Computed values

When InSbSe3 (Cmc21) ([100] axis strained uniaxially by +3%) is calculated with r2SCAN+D4, the atomic volume is 27.0 Å³ per atom.

We ran TM on Cu3PSe4 (P-43m) and found that its heat of formation is -0.01 eV atom⁻¹.

When InAu2AsS4 (P1) is calculated with r²SCAN, the lowest zone-center optical phonon frequency (negative if imaginary) is 30.15 cm-1, the ε∞ (isotropic average) is 6.599 and the isotropically averaged refractive index n(λ → ∞) is 2.569.

We ran PET-OMat-S (machine-learned potential) on Y2ZrRh3 (P-3m1) and found that its elastic stiffness coefficient c44 is 35.24 GPa, its ν (Hill average) is 0.366, its longitudinal sound velocity vl (polycrystalline) is 4.521 km s⁻¹, its shear sound speed (polycrystalline) is 2.078 km s⁻¹ and its θD^el is 259.4 K.